Calculations on Br₄KRbTl₂ (P2/m, monoclinic) with DFT (PBEsol) yield a CBM effective mass of 0.41 m_e.
With DFT (PBEsol), we obtain for AsCa₂Mg₂P₂SbSr₂ (Cm, monoclinic) a CBM effective mass of 0.32 m_e.
With DFT (r2SCAN), we obtain for vacancy-ordered double perovskite Cs2TeBr6 (Fm-3m) a CBM effective mass of 0.46 m_e.
With r²SCAN+D3(BJ)-ATM, we obtain for BaCdF4 (Cmc21) a CBM effective mass of 0.59 m_e.
Calculations on AlLuO₈Ta₂ (P2/m, monoclinic) with HLE17 (remark: doubtful) yield a CBM effective mass of 1.23 m_e.
Calculations on AlO₆Sc₃ (P3̄m1, trigonal) with mTASK yield a CBM effective mass of 0.76 m_e.
With DFT (PBEsol), we obtain for CdH₅KNa₂ (Immm, orthorhombic) a CBM effective mass of 0.36 m_e.
Calculations on Al₂InNP₂ (Imm2, orthorhombic) with DFT (PBEsol) yield a CBM effective mass of 0.16 m_e.
With DFT (PBEsol), we obtain for Na2HgSnS4 (I-4) a CBM effective mass of 0.27 m_e.
With DFT (PBEsol), we obtain for Cd₂HgS₂Se (Imm2, orthorhombic) (remark: doubtful: the gap is so narrow that the bands may be inverted) a CBM effective mass of 0.04 m_e.
Calculations on Cd₃FI₂P (Pm, monoclinic) with hybrid DFT (HSE06) yield a CBM effective mass of 0.24 m_e.
With DFT (r2SCAN), we obtain for Al₂F₆MoNa (Fm3̄m, cubic) a CBM effective mass of 0.49 m_e.
With r²SCAN+D3(BJ)-ATM+SOC, we obtain for Cl₆Cu₂Sn (R3, rhombohedral) a CBM effective mass of 0.51 m_e.
Calculations on potassium diiodoaurate (P6₃/mmc, hexagonal) with DFT (r2SCAN) yield a CBM effective mass of 0.51 m_e.
With DFT (PBEsol), we obtain for Ca₄FH₇ (P4̄3m, cubic) a CBM effective mass of 0.55 m_e.
Calculations on Zn4SnSiO8 (I-4) with AM05 yield a CBM effective mass of 0.26 m_e.